Simulation summary

| formula | system | method | remark | molecular adsorption energy, E(surface + molecule) − E(surface) − E(molecule) [eV] |
|---|---|---|---|---|
| amorphous SiO2 with a methylated surface, used as a model of SiOCH, having 2.8 Si-CH3 and 1.4 OH per square nanometer | Si2H6 adsorbed, 1.45 nm² cell | rev-vdW-DF2//r2SCAN+rVV10 | not checked against measurements; one patch of a glass that a learned potential made; the slab may have a lower form | -0.42 |